Calculated properties

With DFT (r2SCAN), we obtain for a hydroxyl's H at an O vacancy holding two H (charge +2) in InGaZnO4 in the amorphous state (remark: such values missed their lab check, which had only other elements; a learned potential made the glass; some sites aren't minima in HSE06; some sites include a lasting rearrangement of the glass) an absolute ²H quadrupole coupling constant C_Q, averaged over 15 sites of 0.219 MHz, a smallest ²H NMR quadrupolar coupling magnitude C_Q in a set of 15 sites of 0.102 MHz, a maximum magnitude of the ²H quadrupolar coupling constant C_Q over 15 sites of 0.311 MHz, a 1σ spread in the magnitude of C_Q(²H) across 15 sites of 0.066 MHz, an average absolute value of C_Q(²H) across the 4 O–H sites whose O has 1 In and 1 Ga bonded neighbors of 0.170 MHz and a size of the quadrupole coupling C_Q of ²H (mean over the 3 sites where its O is bonded to 1 In, 1 Ga and 1 Zn) of 0.247 MHz. Calculations on an H on metal at an O vacancy holding two H (charge +2) in In-Ga-O in the amorphous phase (In:Ga at. ratio 1:1) with HSE06 on r2SCAN geometries (remark: such values missed their lab check, which had only other elements; a learned potential made the glass; some sites aren't minima in HSE06) yield an absolute ²H quadrupole coupling constant C_Q, averaged over 4 sites of 0.077 MHz, a smallest ²H NMR quadrupolar coupling magnitude C_Q in a set of 4 sites of 0.062 MHz, a maximum magnitude of the ²H quadrupolar coupling constant C_Q over 4 sites of 0.086 MHz and a 1σ spread in the magnitude of C_Q(²H) across 4 sites of 0.011 MHz. With LAK on r2SCAN geometries, we obtain for an H on metal at interstitial H (charge -1) in amorphous In-Ga-Zn oxide (In:Ga:Zn = 5:1:3) (remark: such values missed their lab check, which had only other elements; a learned potential made the glass; some sites include a lasting rearrangement of the glass; most sites probably have a lower form) an absolute ²H quadrupole coupling constant C_Q, averaged over 16 sites of 0.054 MHz, a smallest ²H NMR quadrupolar coupling magnitude C_Q in a set of 16 sites of 0.023 MHz, a maximum magnitude of the ²H quadrupolar coupling constant C_Q over 16 sites of 0.098 MHz, a 1σ spread in the magnitude of C_Q(²H) across 16 sites of 0.023 MHz, a size of the quadrupole coupling C_Q of ²H (mean over the 4 sites where it's bonded to 2 In) of 0.044 MHz and a size of the quadrupole coupling C_Q of ²H (mean over the 5 sites where it's bonded to 1 In and 1 Zn) of 0.062 MHz. With DFT (r2SCAN), we obtain for an H on metal at interstitial H (charge -1) in In2O3 in the amorphous state (remark: such values missed their lab check, which had only other elements; a learned potential made the glass; some sites include a lasting rearrangement of the glass; most sites probably have a lower form) an absolute ²H quadrupole coupling constant C_Q, averaged over 16 sites of 0.052 MHz, a smallest ²H NMR quadrupolar coupling magnitude C_Q in a set of 16 sites of 0.025 MHz, a maximum magnitude of the ²H quadrupolar coupling constant C_Q over 16 sites of 0.084 MHz and a 1σ spread in the magnitude of C_Q(²H) across 16 sites of 0.018 MHz. With HSE06 on r2SCAN geometries, we obtain for an H on metal at an O vacancy holding two H (charge 0) in amorphous multicomponent oxide with In, Ga and Zn cations in a mole ratio of 3:2:1 (remark: such values missed their lab check, which had only other elements; a learned potential made the glass) an absolute ²H quadrupole coupling constant C_Q, averaged over 4 sites of 0.066 MHz, a smallest ²H NMR quadrupolar coupling magnitude C_Q in a set of 4 sites of 0.057 MHz, a maximum magnitude of the ²H quadrupolar coupling constant C_Q over 4 sites of 0.080 MHz and a 1σ spread in the magnitude of C_Q(²H) across 4 sites of 0.010 MHz. Calculations on an H on metal at interstitial H (charge -1) in amorphous multicomponent oxide with In, Ga and Zn cations in a mole ratio of 1:4:1 with HSE06 on r2SCAN geometries (remark: such values missed their lab check, which had only other elements; a learned potential made the glass; some sites include a lasting rearrangement of the glass; most sites probably have a lower form) yield an absolute ²H quadrupole coupling constant C_Q, averaged over 8 sites of 0.079 MHz, a smallest ²H NMR quadrupolar coupling magnitude C_Q in a set of 8 sites of 0.049 MHz, a maximum magnitude of the ²H quadrupolar coupling constant C_Q over 8 sites of 0.105 MHz and a 1σ spread in the magnitude of C_Q(²H) across 8 sites of 0.018 MHz. Calculations on an H on metal at an O vacancy holding one H (charge -1; with two electrons trapped on metals) in Ga-Zn-O in the amorphous phase (Ga:Zn at. ratio 2:1) with LAK on r2SCAN geometries (remark: such values missed their lab check, which had only other elements; a learned potential made the glass; some sites include a lasting rearrangement of the glass; most sites are probably less stable than at charge +1) yield an absolute ²H quadrupole coupling constant C_Q, averaged over 6 sites of 0.071 MHz, a smallest ²H NMR quadrupolar coupling magnitude C_Q in a set of 6 sites of 0.051 MHz, a maximum magnitude of the ²H quadrupolar coupling constant C_Q over 6 sites of 0.095 MHz and a 1σ spread in the magnitude of C_Q(²H) across 6 sites of 0.017 MHz. Calculations on a hydroxyl's H at an O vacancy holding two H (charge +2) in In-Ga-O in the amorphous phase (In:Ga at. ratio 3:1) with HSE06 on r2SCAN geometries (remark: such values missed their lab check, which had only other elements; a learned potential made the glass; some sites include a lasting rearrangement of the glass) yield an absolute ²H quadrupole coupling constant C_Q, averaged over 4 sites of 0.242 MHz, a smallest ²H NMR quadrupolar coupling magnitude C_Q in a set of 4 sites of 0.202 MHz, a maximum magnitude of the ²H quadrupolar coupling constant C_Q over 4 sites of 0.290 MHz and a 1σ spread in the magnitude of C_Q(²H) across 4 sites of 0.040 MHz. Calculations on an H on metal at an O vacancy holding one H (charge +1) in amorphous multicomponent oxide with In, Ga and Zn cations in a mole ratio of 1:1:4 with LAK on r2SCAN geometries (remark: such values missed their lab check, which had only other elements; a learned potential made the glass; some sites include a lasting rearrangement of the glass) yield an absolute ²H quadrupole coupling constant C_Q, averaged over 12 sites of 0.052 MHz, a smallest ²H NMR quadrupolar coupling magnitude C_Q in a set of 12 sites of 0.036 MHz, a maximum magnitude of the ²H quadrupolar coupling constant C_Q over 12 sites of 0.099 MHz and a 1σ spread in the magnitude of C_Q(²H) across 12 sites of 0.018 MHz. With HSE06 on r2SCAN geometries, we obtain for a hydroxyl's H at interstitial H (charge +1) in amorphous multicomponent oxide with In, Ga and Zn cations in a mole ratio of 1:1:2 (remark: such values missed their lab check, which had only other elements; a learned potential made the glass; some sites include a lasting rearrangement of the glass) an average absolute value of C_Q(²H) across the 6 O–H sites whose O has 1 In and 2 Zn bonded neighbors of 0.249 MHz. Calculations on an H on metal at an O vacancy holding two H (charge 0) in Ga-Zn-O in the amorphous phase (Ga:Zn at. ratio 5:1) with DFT (r2SCAN) (remark: such values missed their lab check, which had only other elements; a learned potential made the glass) yield an absolute ²H quadrupole coupling constant C_Q, averaged over 4 sites of 0.080 MHz, a smallest ²H NMR quadrupolar coupling magnitude C_Q in a set of 4 sites of 0.068 MHz, a maximum magnitude of the ²H quadrupolar coupling constant C_Q over 4 sites of 0.091 MHz and a 1σ spread in the magnitude of C_Q(²H) across 4 sites of 0.011 MHz. With DFT (r2SCAN), we obtain for an H on metal at an O vacancy holding one H (charge -1; with two electrons trapped on metals) in amorphous multicomponent oxide with In, Ga and Zn cations in a mole ratio of 2:1:1 (remark: such values missed their lab check, which had only other elements; a learned potential made the glass; most sites may ionize in a larger cell; some sites aren't minima in HSE06; some sites include a lasting rearrangement of the glass; most sites are probably less stable than at charge +1) an absolute ²H quadrupole coupling constant C_Q, averaged over 17 sites of 0.059 MHz, a smallest ²H NMR quadrupolar coupling magnitude C_Q in a set of 17 sites of 0.030 MHz, a maximum magnitude of the ²H quadrupolar coupling constant C_Q over 17 sites of 0.093 MHz, a 1σ spread in the magnitude of C_Q(²H) across 17 sites of 0.019 MHz, a size of the quadrupole coupling C_Q of ²H (mean over the 4 sites where it's bonded to 1 In and 1 Ga) of 0.064 MHz and a size of the quadrupole coupling C_Q of ²H (mean over the 5 sites where it's bonded to 1 In and 1 Zn) of 0.060 MHz. With LAK on r2SCAN geometries, we obtain for an H on metal at an O vacancy holding one H (charge +1) in amorphous multicomponent oxide with In, Ga and Zn cations in a mole ratio of 3:1:1 (remark: such values missed their lab check, which had only other elements; a learned potential made the glass; some sites include a lasting rearrangement of the glass) a size of the quadrupole coupling C_Q of ²H (mean over the 3 sites where it's bonded to 1 In and 1 Zn) of 0.046 MHz. With DFT (r2SCAN), we obtain for an H on metal at interstitial H (charge -1) in amorphous multicomponent oxide with In, Ga and Zn cations in a mole ratio of 2:1:2 (remark: such values missed their lab check, which had only other elements; a learned potential made the glass; some sites aren't minima in HSE06; some sites include a lasting rearrangement of the glass; most sites probably have a lower form) a size of the quadrupole coupling C_Q of ²H (mean over the 3 sites where it's bonded to 2 Zn) of 0.061 MHz. With HSE06 on r2SCAN geometries, we obtain for an H on metal at interstitial H (charge -1) in amorphous Ga-Zn oxide (Ga:Zn = 1:1) (remark: such values missed their lab check, which had only other elements; a learned potential made the glass; some sites include a lasting rearrangement of the glass; most sites probably have a lower form) an absolute ²H quadrupole coupling constant C_Q, averaged over 8 sites of 0.059 MHz, a smallest ²H NMR quadrupolar coupling magnitude C_Q in a set of 8 sites of 0.036 MHz, a maximum magnitude of the ²H quadrupolar coupling constant C_Q over 8 sites of 0.080 MHz and a 1σ spread in the magnitude of C_Q(²H) across 8 sites of 0.015 MHz. Calculations on an H on metal at an O vacancy holding one H (charge +1) in In-Ga-O in the amorphous phase (In:Ga at. ratio 1:2) with LAK on r2SCAN geometries (remark: such values missed their lab check, which had only other elements; a learned potential made the glass; some sites include a lasting rearrangement of the glass) yield an absolute ²H quadrupole coupling constant C_Q, averaged over 6 sites of 0.057 MHz, a smallest ²H NMR quadrupolar coupling magnitude C_Q in a set of 6 sites of 0.041 MHz, a maximum magnitude of the ²H quadrupolar coupling constant C_Q over 6 sites of 0.071 MHz and a 1σ spread in the magnitude of C_Q(²H) across 6 sites of 0.011 MHz. Calculations on an H on metal at an O vacancy holding one H (charge +1) in Ga-Zn-O in the amorphous phase (Ga:Zn at. ratio 1:2) with HSE06 on r2SCAN geometries (remark: such values missed their lab check, which had only other elements; a learned potential made the glass; some sites include a lasting rearrangement of the glass) yield an absolute ²H quadrupole coupling constant C_Q, averaged over 5 sites of 0.071 MHz, a smallest ²H NMR quadrupolar coupling magnitude C_Q in a set of 5 sites of 0.058 MHz, a maximum magnitude of the ²H quadrupolar coupling constant C_Q over 5 sites of 0.084 MHz and a 1σ spread in the magnitude of C_Q(²H) across 5 sites of 0.011 MHz. Calculations on an H on metal at an O vacancy holding one H (charge +1) in amorphous multicomponent oxide with In, Ga and Zn cations in a mole ratio of 5:1:6 with DFT (r2SCAN) (remark: such values missed their lab check, which had only other elements; a learned potential made the glass; some sites include a lasting rearrangement of the glass) yield an absolute ²H quadrupole coupling constant C_Q, averaged over 12 sites of 0.054 MHz, a smallest ²H NMR quadrupolar coupling magnitude C_Q in a set of 12 sites of 0.035 MHz, a maximum magnitude of the ²H quadrupolar coupling constant C_Q over 12 sites of 0.080 MHz and a 1σ spread in the magnitude of C_Q(²H) across 12 sites of 0.013 MHz. With LAK on r2SCAN geometries, we obtain for an H on metal at an O vacancy holding one H (charge +1) in amorphous multicomponent oxide with In, Ga and Zn cations in a mole ratio of 10:1:1 (remark: such values missed their lab check, which had only other elements; a learned potential made the glass) an absolute ²H quadrupole coupling constant C_Q, averaged over 12 sites of 0.051 MHz, a smallest ²H NMR quadrupolar coupling magnitude C_Q in a set of 12 sites of 0.025 MHz, a maximum magnitude of the ²H quadrupolar coupling constant C_Q over 12 sites of 0.066 MHz and a 1σ spread in the magnitude of C_Q(²H) across 12 sites of 0.015 MHz. Calculations on a hydroxyl's H at interstitial H (charge +1) in amorphous In-Ga-Zn oxide (In:Ga:Zn = 3:1:2) with HSE06 on r2SCAN geometries (remark: such values missed their lab check, which had only other elements; a learned potential made the glass; some sites aren't minima in HSE06; some sites include a lasting rearrangement of the glass) yield an absolute ²H quadrupole coupling constant C_Q, averaged over 22 sites of 0.243 MHz, a smallest ²H NMR quadrupolar coupling magnitude C_Q in a set of 22 sites of 0.104 MHz, a maximum magnitude of the ²H quadrupolar coupling constant C_Q over 22 sites of 0.306 MHz, a 1σ spread in the magnitude of C_Q(²H) across 22 sites of 0.049 MHz, a size of the quadrupole coupling C_Q of ²H (mean over the 3 sites where its O is bonded to 2 In) of 0.247 MHz and an average absolute value of C_Q(²H) across the 7 O–H sites whose O has 2 In and 1 Zn bonded neighbors of 0.246 MHz. With LAK on r2SCAN geometries, we obtain for an H on metal at an O vacancy holding two H (charge 0) in In-Zn-O in the amorphous phase (In:Zn at. ratio 1:1) (remark: such values missed their lab check, which had only other elements; a learned potential made the glass; some sites include a lasting rearrangement of the glass) an absolute ²H quadrupole coupling constant C_Q, averaged over 8 sites of 0.062 MHz, a smallest ²H NMR quadrupolar coupling magnitude C_Q in a set of 8 sites of 0.040 MHz, a maximum magnitude of the ²H quadrupolar coupling constant C_Q over 8 sites of 0.094 MHz and a 1σ spread in the magnitude of C_Q(²H) across 8 sites of 0.016 MHz. With LAK on r2SCAN geometries, we obtain for a hydroxyl's H at interstitial H (charge +1) in amorphous Ga2O3 (remark: such values missed their lab check, which had only other elements; a learned potential made the glass; some sites include a lasting rearrangement of the glass) an absolute ²H quadrupole coupling constant C_Q, averaged over 16 sites of 0.239 MHz, a smallest ²H NMR quadrupolar coupling magnitude C_Q in a set of 16 sites of 0.168 MHz, a maximum magnitude of the ²H quadrupolar coupling constant C_Q over 16 sites of 0.293 MHz and a 1σ spread in the magnitude of C_Q(²H) across 16 sites of 0.046 MHz. With DFT (r2SCAN), we obtain for an H on metal at interstitial H (charge -1) in amorphous multicomponent oxide with In, Ga and Zn cations in a mole ratio of 4:1:1 (remark: such values missed their lab check, which had only other elements; a learned potential made the glass; some sites aren't minima in HSE06; some sites include a lasting rearrangement of the glass; most sites probably have a lower form) a size of the quadrupole coupling C_Q of ²H (mean over the 4 sites where it's bonded to 1 In and 1 Zn) of 0.060 MHz. With DFT (r2SCAN), we obtain for a hydroxyl's H at interstitial H (charge -1; with two electrons trapped on metals) in amorphous In-Ga-Zn oxide (In:Ga:Zn = 2:2:1) (remark: such values missed their lab check, which had only other elements; a learned potential made the glass; some sites may ionize in a larger cell; some sites aren't minima in HSE06; some sites include a lasting rearrangement of the glass; most sites are probably less stable than at charge +1) an absolute ²H quadrupole coupling constant C_Q, averaged over 32 sites of 0.236 MHz, a smallest ²H NMR quadrupolar coupling magnitude C_Q in a set of 32 sites of 0.116 MHz, a maximum magnitude of the ²H quadrupolar coupling constant C_Q over 32 sites of 0.310 MHz, a 1σ spread in the magnitude of C_Q(²H) across 32 sites of 0.043 MHz, a size of the quadrupole coupling C_Q of ²H (mean over the 4 sites where its O is bonded to 2 In) of 0.245 MHz and an average absolute value of C_Q(²H) across the 4 O–H sites whose O has 2 In and 1 Ga bonded neighbors of 0.249 MHz.